First-principles data

Li₂Sr₂Ca₂Ge₂Te₄Se₃ [P1] was studied in r2SCAN+rVV10, where its energy of formation equals -1.41 eV/atom.
FeScF₅ [C2/c] was studied in derived from displacements and Berry phases for the dielectric response (r2SCAN+U), where its lowest polar vibration equals 92 cm⁻¹.
orthorhombic BaSi2 [Pnma] (temperature: 300) was studied in Boltzmann equation in r2SCAN, where its mean lattice thermal conductivity in r2SCAN at 300 K equals 1.45 W/(m K), its lattice thermal conductivity in its worst direction at 300 K by the Boltzmann equation in r2SCAN equals 1.31 W/(m K), its ratio of the best direction's lattice thermal conductivity to the worst's at 300 K by the Boltzmann equation in r2SCAN equals 1.22, its mean width of the phonons, as a share of their frequency, at 300 K by the Boltzmann equation in r2SCAN equals 2.32 % and its share of the lattice thermal conductivity that is tunnelling between modes at 300 K by the Boltzmann equation in r2SCAN equals 6.70 %. Experiment gives BaSi2 (Pnma) a thermal conductivity of 1.55 W/(m K) (293 K).
Within r²SCAN, LuTaO₄ [I4₁/a] (remark: without LO-TO splitting) is found to have a top optical phonon of 811 cm-1.
Within r²SCAN, Zn(OH)2·H2O [P31c] is found to have a static permittivity of 5.1.
Within r²SCAN, AcOF [F4̄3m] is found to have a density of 8.25 g/cm³, an energy above competing phases of 39 meV/atom and a cohesive energy of 6.51 eV/atom. Measurements on AcOF (Fm-3m) find a density of 8.28 g/cm³ (298 K).
Within r²SCAN, LiAg₂Sb [Pmmn] is found to have an energy of formation of -0.25 eV/atom.
Within r²SCAN, the (100) facet of Tl₂WO₃(TeO₃) [P2₁3] is found to have a surface energy of 0.23 J/m2.